{"formula": "ordered Hf0.5Zr0.5O2", "sg": "Pc, #7", "case": "missing O atom, polar orthorhombic phase, Hf and Zr in alternate (001) planes, charge +1, spin 1/2, on the O site with 1 Hf and 2 Zr at a mean 2.11 Å, about C1 symmetry, nucleus: Zr with 6 O at 2.10 to 2.22 Å, with the most spin", "xc": "PBEsol on HSE06 geometries", "e²qQ/h (⁹¹Zr) [MHz]": -55.6, "Voronoi spin population of the atom [electrons]": 0.259}